Calculated properties

Crystal	Symmetry	Case	Functional	Remark	Atomic volume [Å³/atom]
Fe4Co4PtNi	Amm2	-4.5% uniaxial strain along [001]	PBEsol	-	11.1
Cu₅Ir	No. 155	biaxial ε∥ = -1.5%, (101̄0) plane	HSE06	-	12.3
La2CdZnSb2O2	P-4m2	-	BEEF-vdW	-	23.0
ScYLa₂O₆	No. 14	biaxial ε∥ = -0.8%, (001) plane	PBEsol	-	13.9
VTe₃	No. 63	under 2 GPa	rev-vdW-DF2	-	23.6
VNiSc₂O₆	No. 146	-	PBEsol	doubtful	10.4
AgNa₂P	No. 63	-	PBEsol	-	21.2
Zr3AlSe	Cmcm	-	PBEsol	-	20.9
ZnHg₂Mg₂Te₅	No. 119	-	r²SCAN	-	33.4
SnHgCuLiTe₄	No. 82	-	r²SCAN	-	31.6
CdI2-type hafnium(IV) sulfide	-	-	LDA	-	20.7
Cd4SnSiO8	P2/m	-	PBEsol	-	11.8
InZnAsTe	No. 160	-	optPBE-vdW	-	30.1
Bi₃Ba₆N₂	No. 139	-	r²SCAN	-	37.7
CuFeSi	No. 63	-	SevenNet-0 (machine-learned potential)	-	12.0
Hf₂GeAs₃	No. 115	-	HSE06	-	18.5